DFT results

We ran r2SCAN, from the Fermi surface on LaYIn6 in P4/mmm and found that its mean plasma frequency is 5.78 eV.

When MgHg2CdTe4 in I-42m is calculated with DFT-HSE06, the calculated least direct gap is 1.06 eV, the density is 6.23 g/cm³ and the energy above competing phases is 8 meV/atom.

We ran DFT-r2SCAN on Pt3Cd2 in P4/m and found that its phonon-limited resistivity at 300 K along the best direction in r2SCAN is 10.80 μΩ cm, its ratio of the highest to the lowest resistivity by direction in r2SCAN is 1.26, its phonon-limited resistivity at 77 K by Ziman's formula in r2SCAN is 2.61 μΩ cm, its rise of the phonon-limited resistivity with temperature at 300 K in r2SCAN is 0.344 % per K, its Drude lifetime of the electrons at 300 K in r2SCAN is 19.7 fs and its plasma energy in r2SCAN is 4.45 eV.

When CaV3O8 in P21/m is calculated with PBEsol+U, of the electrons alone, at long wavelengths, the refractive index is 3.356 and the birefringence is 2.213.

We ran Boltzmann equation in r2SCAN+U, with Mg's mass set to 40.1 on MgMo2O4 in Fd-3m (temperature: 300, mass of: Mg, mass: 40.1) and found that its mean width of the phonons, as a share of their frequency, at 300 K by the Boltzmann equation in r2SCAN+U, with one element's mass changed is 0.77 %, its share of the lattice thermal conductivity that is tunnelling between modes at 300 K by the Boltzmann equation in r2SCAN+U, with one element's mass changed is 1.38 %, its share of the heat-carrying phonons' scattering that is by four-phonon collisions at 300 K by the Boltzmann equation in r2SCAN+U, with one element's mass changed is 17.5 % and its free path beyond which half of the heat is carried at 300 K by the Boltzmann equation in r2SCAN+U, with one element's mass changed is 182.7 nm.

We ran DFT-r2SCAN on Nb2Te in C2/m and found that its formation energy is -0.33 eV per atom.

We ran r2SCAN+rVV10 on CdZnSn2Sb4 in I-4 and found that its density is 5.73 g/cm³, its energy above competing phases is 4 meV/atom and its cohesive energy is 2.70 eV/atom.

When ZnInCl3 in P1 is calculated with DFT-r2SCAN, the density is 3.36 g/cm³, the energy above competing phases is 6 meV/atom and the cohesive energy is 2.77 eV/atom.

We ran r2SCAN+rVV10 on BaPd2In2 in P4/nmm and found that its density is 7.90 g/cm³, its energy above competing phases is 23 meV/atom, its cohesive energy is 3.94 eV/atom and its states at Fermi level is 0.57 per eV per atom.

When LiTa3O8 in C2/c is calculated with DFT-r2SCAN, the bulk modulus is 120 GPa.

When NbW2Mo8 in C2/m is calculated with DFT-r2SCAN, the density is 11.68 g/cm³, the energy above competing phases is 3 meV/atom, the cohesive energy is 6.16 eV/atom and the states at Fermi level is 0.46 per eV per atom.

When Y2Rh3Al in R-3m is calculated with DFT-r2SCAN, the volume is 17.8 Å³ per atom.